{"compound": "gas-phase reaction Ta(NEt)I3 → Ta(NEt)I2 + I", "method": "PBE0-D3(BJ)", "Ta-I bond distance to the departing ligand in the reactant complex [Å]": 2.642, "Wiberg-Mayer bond order to the leaving group (total)": 1.03, "compliance-based force constant of the bond that breaks [N/m]": 184, "Bader charge of the leaving ligand in the reactant [e]": -0.48, "De (frozen fragment geometries) [kJ/mol]": 389}